1. quartz (silicon dioxide) (space group P3221, #154), Ag replacing Si (AgSi), net spin 1 μB at charge -2 and 0 μB at charge -3, in a metastable form at charge -3: DD-r2SCAN (remark: an unsure charge correction; such values missed their lab check) Franck–Condon energy EFC in final charge state -2, from the ground-state geometry of initial charge state -3 2.11 eV, Franck–Condon energy EFC in final charge state -3, from the ground-state geometry of initial charge state -2 1.58 eV
2. monoclinic HfO2 (space group P21/c), Ca on Hf's site next to a vacancy of O, on the O site with 3 Hf neighbours at a mean 2.08 Å, net spin 0 μB at charge +2 and 1 μB at charge +1, in a metastable form at charge +1: HSE06 (remark: one charge is never the lowest (negative U); such values missed their lab check) Franck–Condon energy EFC in final charge state +2, from the ground-state geometry of initial charge state +1 1.19 eV, electron–phonon coupling strength (Huang–Rhys factor) in charge state +2, from the geometry of charge state +1 39, effective phonon energy ħΩ in charge state +2, along the +2/+1 configuration coordinate 25 meV, Franck–Condon energy EFC in final charge state +1, from the ground-state geometry of initial charge state +2 1.13 eV, electron–phonon coupling strength (Huang–Rhys factor) in charge state +1, from the geometry of charge state +2 37, effective phonon energy ħΩ in charge state +1, along the +2/+1 configuration coordinate 25 meV
3. HZO (space group Pc, #7), S replacing O (SO), on the O site with 2 Hf + 1 Zr neighbours at a mean 2.11 Å, net spin 1 μB at charge +1 and 0 μB at charge 0: HSE06 (remark: one charge is never the lowest (negative U); such values missed their lab check) Franck–Condon energy EFC in final charge state +1, from the ground-state geometry of initial charge state 0 0.91 eV, electron–phonon coupling strength (Huang–Rhys factor) in charge state +1, from the geometry of charge state 0 26, effective phonon energy ħΩ in charge state +1, along the +1/0 configuration coordinate 27 meV, Franck–Condon energy EFC in final charge state 0, from the ground-state geometry of initial charge state +1 1.01 eV, electron–phonon coupling strength (Huang–Rhys factor) in charge state 0, from the geometry of charge state +1 29, effective phonon energy ħΩ in charge state 0, along the +1/0 configuration coordinate 28 meV
4. diamond cubic silicon (space group Fd-3m, #227), F–O complex (F_i–O_i), net spin 0 μB at charge +1 and 1 μB at charge 0: DD-r2SCAN (remark: one charge is never the lowest (negative U); such values missed their lab check) Franck–Condon energy EFC in final charge state +1, from the ground-state geometry of initial charge state 0 0.55 eV, electron–phonon coupling strength (Huang–Rhys factor) in charge state +1, from the geometry of charge state 0 13, effective phonon energy ħΩ in charge state +1, along the +1/0 configuration coordinate 41 meV, effective phonon energy ħΩ in charge state 0, along the +1/0 configuration coordinate 21 meV, emission linewidth at 0 K for hole capture by the 0 charge state 0.20 eV
5. α-Al2O3 (space group R-3c), F on O's site next to interstitial H, net spin 1 μB at charge -1 and 0 μB at charge -2, in a metastable form at charge -1: HISS (remark: one charge is never the lowest (negative U); it has rearranged away from the named sites; such values missed their lab check) Franck–Condon energy EFC in final charge state -1, from the ground-state geometry of initial charge state -2 2.31 eV, electron–phonon coupling strength (Huang–Rhys factor) in charge state -1, from the geometry of charge state -2 57, effective phonon energy ħΩ in charge state -1, along the -1/-2 configuration coordinate 36 meV, Franck–Condon energy EFC in final charge state -2, from the ground-state geometry of initial charge state -1 2.27 eV, electron–phonon coupling strength (Huang–Rhys factor) in charge state -2, from the geometry of charge state -1 47, effective phonon energy ħΩ in charge state -2, along the -1/-2 configuration coordinate 43 meV
6. beta-silicon nitride, Ti–vacancy complex (TiSi–VN), on the N site with 3 Si neighbours at a mean 1.73 Å, net spin 0 μB at charge +3 and 1 μB at charge +2, in a metastable form at charge +2: DD-r2SCAN (remark: it has rearranged away from the named sites; one charge is never the lowest (negative U); such values missed their lab check) Franck–Condon energy EFC in final charge state +3, from the ground-state geometry of initial charge state +2 0.74 eV, electron–phonon coupling strength (Huang–Rhys factor) in charge state +3, from the geometry of charge state +2 12, effective phonon energy ħΩ in charge state +3, along the +3/+2 configuration coordinate 52 meV, Franck–Condon energy EFC in final charge state +2, from the ground-state geometry of initial charge state +3 0.73 eV, electron–phonon coupling strength (Huang–Rhys factor) in charge state +2, from the geometry of charge state +3 12, effective phonon energy ħΩ in charge state +2, along the +3/+2 configuration coordinate 51 meV